First-principles data

When F replacing C in 4H-silicon carbide (on the 2b site with 4 Si neighbours at a mean 1.88 Å) is calculated with r2SCAN with HSE06 band edges (remark: the host's gap may be too narrow), the transition level above valence band (+1/0) is 2.75 eV and the transition level below conduction band (+1/0) is 0.39 eV. We ran LDA on HfO2 (polar orthorhombic, No. 29) doped with Al on 6.25% of cation sites and F on 3.12% of anion sites (stress-free, one quasi-random Hf30Al2O62F2 cell, uniform polarization reversal through the tetragonal structure) (remark: not checked against measurements; the tetragonal structure is distorted) and found that its switching barrier is 69.8 meV per formula unit, its energy of the reversed state relative to the start, with the dopants left in place is 22.7 meV per formula unit and its spontaneous polarization (half the charge switched along c) is 51.2 μC/cm². We ran transition-state theory with Eckart tunneling on PBE0-D3(BJ)//ωB97X-D3(BJ) on the gas-phase formation of ZrHCl3 and SiCl(CH3)3 from ZrCl4 and SiH(CH3)3 via ligand exchange (remark: not checked against measurements) and found that its log10 of the rate constant in cm³ molecule⁻¹ s⁻¹ (100 °C, high-pressure limit) is -26.4, its log10 of the rate constant in cm³ molecule⁻¹ s⁻¹ (200 °C, high-pressure limit) is -23.9, its log10 of the rate constant in cm³ molecule⁻¹ s⁻¹ (300 °C, high-pressure limit) is -22.2 and its log10 of the rate constant in cm³ molecule⁻¹ s⁻¹ (400 °C, high-pressure limit) is -21.1. We ran PBEsol on the band of the bend of SiH bonded to three Si (2 modes per cell) at the reacting site after the step SiH3* → SiH* + H2(g) (at two bonded surface atoms (Si-SiH3 and Si-H)) on Si(110) slab with H atoms on the remaining surface sites (1.3 nm² cell) (remark: not checked against measurements; the product may have lower forms) and found that its infrared intensity (per cell, field normal to the surface) is 2.1 km/mol. We ran r2SCAN molecular dynamics on a recoiling As atom in GaAs (F-43m) (bonded to 4 Ga, 144-atom cell at 0 K, kicked along [0.32 -0.48 1], 26° from pointing at a bonded neighbour, on a line that passes 1.1 Å from the Ga atom 2.2 Å ahead, one trajectory after a recoil of 17.2 eV) and found that its potential energy over the perfect crystal's (at 6.42 fs) is 1.26 eV, its potential energy over the perfect crystal's (at 8.17 fs) is 2.12 eV, its potential energy over the perfect crystal's (at 11.87 fs) is 4.59 eV, its potential energy over the perfect crystal's (at 18.4 fs) is 7.53 eV, its potential energy over the perfect crystal's (at 26.78 fs) is 5.35 eV and its potential energy over the perfect crystal's (at 39.86 fs) is 6.53 eV. When the gas-phase ion-pair formation e⁻ + Zr(NMe2)4 → Zr(NMe2)3⁺ + NMe2⁻ + e⁻ is calculated with ωB97M-V//ωB97X-D3(BJ) (remark: not checked against measurements), the thermochemical threshold energy at 0 K is 8.49 eV. We ran r2SCAN on C trapped at a vacancy of Al in RuAl (Pm-3m) (C next to 4 Ru and 1 Al) (remark: not checked against measurements; the lone vacancy reconstructs, with one Ru atom moved from its own site to a site of Al) and found that its binding energy of interstitial C to the vacancy (positive if they attract, without zero-point energy) is 1.09 eV and its binding energy of interstitial C to the vacancy (positive if they attract, with zero-point energy) is 1.12 eV. We ran PBE0-D3(BJ)//ωB97X-D3(BJ) on gaseous Mo(dmae)2 (name: bis(2-dimethylaminoethoxo)molybdenum) (remark: not checked against measurements; a ground state's spin is unsure) and found that its vertical ionization energy is 5.33 eV and its adiabatic ionization energy is 4.70 eV.